Computed values

compound & space group & case & method & remark & electron band mass [m_0] & observed \\
\hline
BaZrN$_{2}$ & P4/nmm & +3% uniaxial strain along [001] & r²SCAN & - & 0.34 & - \\
AgYF4 & P4/mmm & on the lattice of AgSbF4 & vdW-DF-C09 & - & 0.54 & - \\
Li$_{5}$HF$_{4}$ & R-3m & +3% biaxial strain in the (0001) plane & r²SCAN & - & 0.75 & - \\
SrSbAsO$_{6}$ & P-31m & - & LDA & - & 0.48 & - \\
Na$_{2}$PdBr$_{6}$ & R-3 & - & HSE06+D3(BJ) & - & 1.18 & - \\
SnF$_{4}$ & C2/c & - & r²SCAN+rVV10 & - & 0.44 & - \\
Mg$_{2}$Y$_{2}$O$_{5}$ & P6$_{3}$/mmc & - & SCAN & - & 0.45 & - \\
BaCrO4 & I41/a & at 2.5 GPa & HSE06 & - & 3.29 & - \\
CdSe & R-3m & on the lattice of CdTe & PBEsol+D3 & - & 0.07 & unstrained CdSe (wurtzite, P63mc): electron mass 0.13 m_e (300 K) \\
AuInGeSe2S2 & C2 & -1.6% uniaxial strain along [100] & HSE06 & - & 0.17 & - \\
InGaS3 & Cmc21 & - & r²SCAN+rVV10 & - & 0.24 & - \\
C$_{6}$Al$_{2}$Cl$_{10}$N$_{2}$S$_{4}$ & P-1 & - & r²SCAN+rVV10 & doubtful & 2.00 & - \\